a-In–Ga–Zn–O with cation ratio In:Ga:Zn = 1:2:1, In atom (neighbours O at 2.11, 2.11, 2.13 and 2.17 Å; H at 1.88 Å; nearest metal Ga at 3.06 Å; 1.88 Å from the defect) at an O vacancy holding one H (charge +1; as H on metal; the missing O was bonded to 2 In and 1 Ga; nearest metals In at 2.0 Å, In at 2.1 Å, Ga at 3.0 Å, In at 3.3 Å and Zn at 3.3 Å) by HSE06 ΔSCF on r2SCAN geometries (remark: not checked against measurements; a learned potential made the glass; without the cell's charged background, about 0.2 eV higher per unit of positive charge) => ΔBE(In 3d) relative to the In mean in the defect-free film 0.12 eV
interstitial O at the 180° domain wall on (010) in polar orthorhombic (Pca21) Hf0.5Zr0.5O2, same tetragonal pattern in both domains, no polar-layer offset, cation species alternating by plane along [001], defect charge -2, site (0, 0, 0.5) of the nonpolar parent cell, wall area per defect 53 Å² by LDA on r2SCAN+rVV10 geometries (remark: not checked against measurements; the defect partly reverses its neighbours; the defect changes its form as the wall passes; a layer can be half reversed, so the wall's places are only nominal; the extra O can hold its layer partly reversed; the wall slides freely from some places; the wall is held partway through a step, so it depends on the defects' spacing; uncorrected for its images' field, which can attract the wall) => defect–domain-wall binding energy (positive = attractive) 0.042 eV
aqueous equilibrium [MnF3(H2O)3]⁻ + F⁻ ⇌ [MnF4]²⁻ + 3 H2O by ωB97M-V/C-PCM//B3LYP-D4 with no outer waters (remark: the same calculation in ωB97M-V/SMD missed its lab check) => lg K for complex formation at 25 °C 11.1
rutile TiO2 with 1 Al_Ti and 1 H_i per 8-f.u. cell, fully strained single-domain (101) epilayer on RuO2, lowest-energy configuration sampled, SG P1, axes as in ideal rutile, at 0 K and constant strain by PBEsol (remark: the same calculation in r2SCAN+rVV10 missed its lab check; for one orientation of the dopants; undoped rutile TiO2 comes out much too soft) => cross-plane relative permittivity ε_r from the D–E chord between ±1 MV/cm 151, change in out-of-plane polarization from 0 to 1 MV/cm, for the stiffer sign of the field 11.83 μC/cm2, out-of-plane energy storage density at 1 MV/cm (stiffer polarity) 5.57 J/cm³
dissociative attachment process e + RhHF2 → H + RhF2⁻ in the gas phase by PBE0-D3(BJ)//ωB97X-D3(BJ) (remark: not checked against measurements) => thermochemical onset at 0 K -0.40 eV
polar orthorhombic (Pca21) Hf0.5Zr0.5O2 with Ge on 6.25% of the cation sites, (001) film at -1% biaxial strain, one quasi-random Hf15Zr15Ge2O64 cell, single domain, axis 1 the long one and 3 along the polarization as counted from fluorite by LDA (remark: not checked against measurements) => C44 88 GPa, C55 88 GPa, C66 132 GPa
Pbcn GeO2 (110) slab model (α-PbO2 prototype, 3 cation layers, no substrate), indexing cell: 4.3 × 5.3 × 4.8 Å, adsorbates: none by one-shot HSE06 on r2SCAN+rVV10 orbitals and geometries (remark: not checked against measurements) => surface formation energy (mean of both faces) 1.3 J/m², total energy referenced to the bulk rutile structure (space group P42/mnm) 549.0 meV per cation, E_rel of the parent bulk (ref. bulk rutile, P42/mnm) 115 meV per cation
the reaction Ru(cyclo[CCHCHCHCHCH])(chd)* → Ru(chd)* + cyclo[CCHCHCHCHCH]* on Ru(0001), chd: 1,3-cyclohexadiene by r2SCAN+rVV10//rev-vdW-DF2 (remark: the same calculation in rev-vdW-DF2 missed its lab check) => activation energy from the adsorbed reactant 0.49 eV
tetragonal Li2Ca2Ta3O10 (I4/mmm, tetragonal), r2SCAN-relaxed structure by LAK + Boltzmann transport with a constant mean free path (remark: the same calculation in r2SCAN missed its lab check; so anisotropic that a polycrystal's value can lie far from the mean; numerically unsure, as it hardly conducts in one direction) => ordinary R_H (B ∥ a, B → 0, 295 K) -35.5 ×10⁻¹⁰ m³/C, R_H (ordinary, B → 0, B ∥ c, T = 295 K, negative if electron-like) -13.3 ×10⁻¹⁰ m³/C, ordinary Hall effect (OHE) coefficient averaged over orientations at 295 K (weak field, negative for electrons) -28.1 ×10⁻¹⁰ m³/C
H-containing amorphous SiOCN (11 at.% H, simulated as Si40O40N18C10H14), reaction Si-N + H2O → Si-OH + H-N of one molecule with one Si-N bond, at a single typical bond 1.73 Å long, where the attacked Si has 2 Si–O, 1 Si–N and 1 Si–C bonds and the leaving N has 3 N–Si bonds, the reacting one at 116° and 118° to the others by rev-vdW-DF2 on r2SCAN+rVV10 geometries (remark: barely checked against measurements; the glass is a bond-switching model; probably about 0.2 eV too low, to judge by coupled cluster on molecules; the attacked bond doesn't fully break; a higher saddle may lie on the way) => TS energy (relative to the isolated molecule and bare glass) 1.54 eV, barrier height from the molecule's lowest-energy configuration adjacent to the bond 2.12 eV
the aqueous conversion of [Y(H2PO4)(H2O)7]²⁺ (square antiprismatic, singlet, ligand bound by 1 phosphoryl O, protonated at phosphoryl O ×2) to [Y(H2PO4)(H2O)8]²⁺ (tricapped trigonal prismatic, singlet, ligand bound by 1 phosphoryl O, protonated at phosphoryl O ×2), balanced by liquid water; ligand, in any protonation state: phosphate by LC-ωPBE-D3(BJ)/SMD//B3LYP-D4 with no outer waters (remark: not checked against measurements) => standard ΔG at 25 °C 18.7 kJ mol⁻¹
unsupported w-AlN(11-20) film (P6_3mc, 10 cation layers), NH3 coverage of 1 per 27 Å² on each side by r2SCAN+rVV10 (remark: not checked against measurements) => σ_surf along the 4.97 Å cell vector (tension-positive convention) -0.99 N/m, surface stress f_⊥ (perpendicular to the 4.97 Å cell edge, positive for tension) -1.14 N/m, shear surface stress along the 4.97 Å cell edge (absolute value) 0.00 N/m
WCl4 adsorbate on W(110) by optB88-vdW//rev-vdW-DF2 (remark: the same calculation in rev-vdW-DF2 missed its lab check on binding energies) => harmonic free energy of adsorption at 10 Pa and 200 °C -3.81 eV, harmonic free energy of adsorption at 10 Pa and 300 °C -3.51 eV, harmonic free energy of adsorption at 10 Pa and 400 °C -3.22 eV
H-covered Si(001)-2×1, reaction Si2H6(g) + H* → SiH3* + SiH4(g) (exchange with a surface group; the molecule's Si atom gives one of its own H atoms to the leaving group, and takes the surface's) at a surface Ge atom next to Si, 2.36 nm² surface cell by HSE06-D3(BJ)//r2SCAN+rVV10 (remark: not checked against measurements) => ΔE_ads before reaction (negative if bound) -0.53 eV, reaction energy from separated reactants to separated products -0.50 eV, reaction energy excluding product desorption (separated reactants to adsorbed products) -0.73 eV, desorption energy of the volatile product 0.23 eV
wurtzite GaN (P63mc), As on Ga's site, charge 0, atom: N with 1 As at 1.93 Å and 3 Ga at 1.96 to 2.00 Å, 1.9 Å from the defect by HSE06 ΔSCF on r2SCAN geometries (remark: such values missed their lab check) => N 1s core-level shift (CLS) referenced to the ideal bulk crystal 0.47 eV
PSG with a 1:8 P:Si atomic ratio (modeled as Si32P4O74), reaction Si-O + HF → Si-F + H-O of one molecule with one Si-O bond, one bond selected for low E_TS, r = 1.6 Å, CN(attacked Si) = 4 O, CN(leaving O) = 2 Si, θ(Si–O–Si) = 147° by r2SCAN+rVV10 (remark: the glass is a bond-switching model; the molecule splits at another bond first) => change in zero-point energy on reaction (from the free molecule and the empty glass) 0.12 eV
CrB-type nickel monoboride, r2SCAN-optimized geometry with lattice parameters a < c < b by PBEsol + Boltzmann transport with a constant mean free path (remark: the same calculation in r2SCAN missed its lab check) => ordinary R_H (B ∥ a, B → 0, 295 K) 0.816 ×10⁻¹⁰ m³/C, ordinary Hall coefficient R_0 at 295 K in a weak field parallel to b (negative for electron-like carriers) 2.97 ×10⁻¹⁰ m³/C, R_H (ordinary, B → 0, B ∥ c, T = 295 K, negative if electron-like) 0.976 ×10⁻¹⁰ m³/C, ordinary Hall effect (OHE) coefficient averaged over orientations at 295 K (weak field, negative for electrons) 1.59 ×10⁻¹⁰ m³/C
dissociation of adsorbed CH2CCH into CHCCH* and H* on Si-terminated TaSi2(10-12) by harmonic transition-state theory on rev-vdW-DF2 (remark: this method missed its lab check on barriers; the surface itself rearranges) => log10 k_f(200 °C) in s⁻¹ 6.3, log10 k_f(300 °C) in s⁻¹ 7.5, log10 k_f(400 °C) in s⁻¹ 8.4, base-10 logarithm of the per-site reverse rate constant in s⁻¹ at 300 °C and unit coverages 5.6
Ge/Ir(111) surface alloy with 0.25 ML Ge in the top layer by r2SCAN+rVV10 (remark: the added element's arrangement is assumed) => Ir d-band center relative to E_F, topmost layer -2.08 eV
tetragonal LaRuSi3 (I4mm, tetragonal), r2SCAN-relaxed structure by LAK + Boltzmann transport with a constant mean free path (remark: the same calculation in r2SCAN missed its lab check) => apparent Hall density at T = 295 K based on the magnitude of the average R_H 4.25 ×10²² cm⁻³, μ_Hall/ℓ (T = 295 K, MFP ℓ in nm) 0.866 cm² V⁻¹ s⁻¹
dissociation of VOF⁻ into VO⁻ and F in the gas phase by ωB97M-V//ωB97X-D3(BJ) (remark: not checked against measurements) => ΔE of dissociation at 0 K 6.15 eV
decomposition SiHCl2* → SiCl2* + H* over MnP-structured RhSi (011), Si termination, axes b < a < c by rev-vdW-DF2 (remark: this method missed its lab check) => activation energy from the adsorbed reactant 0.34 eV
the gas-phase reaction Ru(acac)3 + NH3 → Ru(NH2)(acac)2 + Hacac, acac: acetylacetonato by ωB97M(2)//PBE0-D3(BJ) (remark: not checked against measurements; the saddle lies below the separated products; a lower saddle may have been missed; the barrier from the reactants' complex may be much higher) => ΔH‡ (298 K), one step, relative to separated reactants 111.2 kJ mol⁻¹
amorphous phase of InGaZnO4 (3 K/ps quench), O atom (bonded to 2 In and 1 Ga; 2.86 Å from the defect) at interstitial H (charge -1; as H on metal; nearest metals In at 1.8 Å, Ga at 2.7 Å, Zn at 2.9 Å, Ga at 2.9 Å and In at 2.9 Å) by r2SCAN (remark: not checked against measurements; a learned potential made the glass; usually not the lowest form at this charge; includes a lasting rearrangement of the glass; without the cell's charged background, about 0.2 eV higher per unit of positive charge; with the core hole its sign may differ) => O 1s binding energy shift in the initial-state approximation, relative to the O mean in the pristine film -0.27 eV, initial-state O 1s core-level binding energy shift relative to the same atom in the defect-free structure -0.13 eV